Simulation summary

Formula	Space group	System	Method	Remark	Result
TaRuP	Pnma	-	PBEsol+DMFT	-	largest lasting moment of a d shell in the paramagnet 0.049 μB; largest instantaneous moment of a d shell 1.458 μB
trigonal Y2Cu6Al	P-3m1	(10-10) face, 13.9 Å slab	r2SCAN	doubtful	density of states within about 0.2 eV of the Fermi level 0.563 states/eV per atom